Calculated properties

Task: estimate the r2SCAN+rVV10 result for Ag2HgSnS4 [I-4].
Answer: G 11.5 GPa and modulus of elasticity in tension 32.3 GPa

Q: What does PBE give for NbPt2 [Cmcm] (no spin)?
A: The G is 93 GPa and the modulus of elasticity in tension is 245 GPa.

Task: estimate the PBE result for ZrPtGa [Pnma].
Answer: G 48.9 GPa and modulus of elasticity in tension 132 GPa

Q: What does r2SCAN give for Re3N [P-6m2] (spin-restricted)?
A: The G is 221 GPa and the modulus of elasticity in tension is 564 GPa.

Q: What does PBE give for ZrCr2H2 [I-4]?
A: The G is 59 GPa and the modulus of elasticity in tension is 152 GPa.

Task: estimate the r2SCAN+U result for BeAl2VO6 [Pna21].
Answer: G 144 GPa and modulus of elasticity in tension 359 GPa

Task: estimate the r2SCAN result for CeNiBN [P4/nmm].
Answer: G 92 GPa and modulus of elasticity in tension 234 GPa

Q: What does r2SCAN+rVV10 give for CsPaS3 [Pm-3m]?
A: The G is 37 GPa and the modulus of elasticity in tension is 94 GPa.

Task: estimate the r2SCAN result for Lu2In2Hf3O12 [P-1].
Answer: G 76 GPa and modulus of elasticity in tension 199 GPa

Q: What does PBE give for TiVCSe [Pnma]?
A: The G is 108 GPa and the modulus of elasticity in tension is 266 GPa.

Task: estimate the PBE result for xenotime-type europium arsenate.
Answer: G 41.6 GPa and modulus of elasticity in tension 110 GPa

Q: What does r2SCAN+rVV10 give for Rb2Mg(TeO3)2 [R-3m]?
A: The G is 23 GPa and the modulus of elasticity in tension is 60 GPa.

Q: What does r2SCAN give for Mo2AlSi3 [C2]?
A: The G is 133 GPa and the modulus of elasticity in tension is 328 GPa.

Task: estimate the r2SCAN result for LaAu2Sn [P63/mmc].
Answer: G 24.6 GPa and modulus of elasticity in tension 67 GPa

Task: estimate the r2SCAN+rVV10 result for Pb3O2(SO4) [P21/m].
Answer: G 18 GPa and modulus of elasticity in tension 48 GPa

Q: What does r2SCAN give for elpasolite cesium sodium yttrium fluoride [Fm-3m]?
A: The G is 21 GPa and the modulus of elasticity in tension is 53 GPa.

Task: estimate the r2SCAN+rVV10 result for RbAuSe2 [P2/m].
Answer: G 10 GPa and modulus of elasticity in tension 25 GPa

Q: What does r2SCAN give for W10C9 [R-3m]?
A: The G is 219 GPa and the modulus of elasticity in tension is 552 GPa.

Task: estimate the r2SCAN result for Li2CeN2 [P-3m1].
Answer: G 68 GPa and modulus of elasticity in tension 171 GPa

Q: What does r2SCAN give for NiBe5 [F-43m] (spin-restricted)?
A: The G is 165 GPa and the modulus of elasticity in tension is 361 GPa.

Q: What does r2SCAN+rVV10 give for ScSCl [F-43m] (spin-restricted)?
A: The G is 19 GPa and the modulus of elasticity in tension is 48 GPa.

Task: estimate the r2SCAN result for GdPd2Si [Pnma].
Answer: G 46.8 GPa and modulus of elasticity in tension 125 GPa

Task: estimate the r2SCAN+rVV10 result for Bi2HgTe3 [R-3m].
Answer: G 13 GPa and modulus of elasticity in tension 32 GPa

Q: What does r2SCAN+rVV10 give for U2O3Cl4 [C2/m]?
A: The G is 24 GPa and the modulus of elasticity in tension is 62 GPa.

Q: What does r2SCAN give for MoPtSi [Pnma]?
A: The G is 96 GPa and the modulus of elasticity in tension is 256 GPa.

Task: estimate the r2SCAN result for MgPtGe [F-43m].
Answer: G 30 GPa and modulus of elasticity in tension 82 GPa

Q: What does PBE give for Sc2NiB6 [Cmmm]?
A: The G is 154 GPa and the modulus of elasticity in tension is 366 GPa.

Q: What does r2SCAN give for CsCl-type GdRh?
A: The G is 33 GPa and the modulus of elasticity in tension is 89 GPa.

Q: What does r2SCAN give for ScGa2 [Imma]?
A: The G is 55 GPa and the modulus of elasticity in tension is 137 GPa.

Task: estimate the r2SCAN result for CsCl-type IrAl.
Answer: G 131 GPa and modulus of elasticity in tension 335 GPa

Task: estimate the r2SCAN result for SrLu2Al2O7 [I4/mmm].
Answer: G 118.6 GPa and modulus of elasticity in tension 296 GPa

Q: What does r2SCAN give for CdNi3S4 [Pm-3n]?
A: The G is 35 GPa and the modulus of elasticity in tension is 95 GPa.